DFT results

Within r²SCAN, CoGaSn (F-43m) is found to have a per-atom electron population of the occupied Co(3d) states of 8.1, a barycentre of the filled part of the Co 3d band referenced to the Fermi energy of -1.37 eV, a per-atom electron population of the occupied Ga(4s) states of 1.2, a barycentre of the filled part of the Ga 4s band referenced to the Fermi energy of -6.54 eV, a per-atom electron population of the occupied Ga(4p) states of 2.1 and a barycentre of the filled part of the Ga 4p band referenced to the Fermi energy of -3.87 eV.

LuIrH$_{3}$ (Cmcm) was studied in r²SCAN, where its interband ε$_{2}$ at 0.5 eV equals 1.4, its interband ε$_{2}$ at 0.75 eV equals 0.94, its interband ε$_{2}$ at 1 eV equals 1.8, its interband ε$_{2}$ at 1.25 eV equals 2.1, its interband ε$_{2}$ at 1.5 eV equals 1.9 and its interband ε$_{2}$ at 2 eV equals 2.4.

Within r²SCAN, AgCrHfS4 (P2) is found to have a hole effective mass along a direction 12° from [10−1] of 0.54 m_0, a hole effective mass along a direction 16° from [101] of 0.61 m_0 and a hole effective mass along b of 4.4 m_0.

BaCaZnIn (F-43m) was studied in r²SCAN, where its volume equals 31.8 Å³/atom.

Within r²SCAN, Cu4Au5Ga2 (C2/m) is found to have an interband ε$_{2}$ at 3 eV of 9.6 and an interband ε$_{2}$ at 5 eV of 5.3.

Within r2SCAN+rVV10, Ba$_{4}$BiOTe (Cmcm) is found to have an unscreened plasma energy of the conduction electrons of 2.00 eV, a smallest principal value of unscreened ħω_p of 1.31 eV, an energy of the lowest-lying plasmon of 1.21 eV, a transparency window width above the plasmon energy of 0.00 eV, a percentage of solar radiation absorbed by an opaque slab of 74 % and a light transmittance τ$_{v}$ of a 10 nm layer of 58 %.

CsAgTc$_{2}$O$_{8}$ (C2/m) was studied in HSE06, where its calculated direct gap E$_{g}$^dir equals 3.39 eV and its calculated band gap in the presence of spin-orbit coupling equals 3.31 eV.

Within r2SCAN+rVV10, Sn$_{3}$Bi (Immm) is found to have an average volume of tin atoms by Bader partitioning of 27.9 Å^3 and an average volume of bismuth atoms by Bader partitioning of 30.8 Å^3.

SrLaCuTeS$_{2}$ (Cmcm) was studied in r2SCAN+SOC, where its energy separation of the spin-split valence bands equals 0.00 meV, its valence-band spin-splitting strength α$_{v}$ equals 0.00 eV Å, its magnitude of the conduction-band spin splitting equals 0.00 meV and its conduction-band spin-splitting coefficient α equals 0.00 eV Å.

C$_{15}$H$_{11}$MnN$_{12}$ (P-1) was studied in r2SCAN+rVV10, where its saturation magnetization equals 0.11 T.

Within r2SCAN+rVV10, CsGdZnTe2Se (Cmcm) is found to have a formation energy relative to the convex hull of 3 meV/atom, an atomization energy per atom of 3.82 eV/atom, a density of 5.74 g cm⁻³ and a ΔH$_{f}$ (incl. SOC) of -1.403 eV/atom.

Within r2SCAN+U, Fr$_{2}$RbV$_{3}$F$_{12}$ (R-3) is found to have a calculated bandgap of 1.79 eV.